First-principles data

TM run on Zr2S2SeTe (#156) finished: DOS near EF (about ±0.2 eV) = 0.214 states/eV per atom
DFT (PBEsol) run on Zr5Hg (P4/mmm), on the lattice of Zr5Zn finished: DOS near EF (about ±0.2 eV) = 1.111 states/eV per atom
WC run on GaPdMg (#187) finished: DOS near EF (about ±0.2 eV) = 0.276 states/eV per atom, Fermi-surface average of vF = 9.097 10⁵ m/s
LDA (VWN) run on SnHfS2Te2 (#156), +3% axial strain in the [11-20] direction finished: DOS near EF (about ±0.2 eV) = 0.228 states/eV per atom